According to HSE06, CsTaF6 (space group R-3m) (on the lattice of RbTaF6) has an absorption edge at α = 10 μm⁻¹ of 8.815 eV, a reflectance (589 nm) of 3.534 %, a refractive index n (λ = 589 nm) of 1.463, an imaginary part of the refractive index at 589 nm of 0.000, a refractive index n (λ = 193 nm) of 1.583 and an imaginary part of the refractive index at 193 nm of 0.000.
At the r2SCAN level, AlCuHg2Te4 (space group Pmn2_1, No. 31) shows an absorption edge at α = 10 μm⁻¹ of 1.841 eV, a reflectance (589 nm) of 38.53 %, a refractive index n (λ = 589 nm) of 3.922, a refractive index n (λ = 193 nm) of 1.541 and an imaginary part of the refractive index at 193 nm of 2.094.